Calculated properties

With PBE+D3(BJ), we obtain for VSSe [P3m1] (+0.8% biaxial strain in the (0001) plane) (remark: doubtful) a density of states within about 0.2 eV of the Fermi level of 0.628 states/eV per atom and a largest spin moment on one atom of 0.533 μB. Calculations on HfZr2TiO8 [P-42m] (+0.75% biaxial strain in the (001) plane) with PET-OMat-S+D3(BJ) (machine-learned potential) yield an energy relative to the unstrained cell of 1.536 meV/atom and a mean in-plane stress, positive in tension of 2.944 GPa.